## V_O + H + F complex near the a-HfO2/a-SiO2 interface, 1.2 Å from interface 1 on the amorphous HfO2 side
HISS results
remark: one site in one model; shallow levels aren't counted
stable charge with the Fermi level at the VBM of amorphous HfO2: 2 e
stable charge with the Fermi level at the CBM of amorphous HfO2: 0.00 e

## near-interfacial V_O defect with one H atom added, a-HfO2 on a-Al2O3, 5.5 Å from interface 1 on the amorphous HfO2 side
TASK results
remark: one site in one model; shallow levels aren't counted; the passivant doesn't stay bonded at the defect; includes a wider rearrangement of the stack
stable charge with the Fermi level at the VBM of amorphous HfO2: 3 e
stable charge with the Fermi level at the CBM of amorphous HfO2: 1 e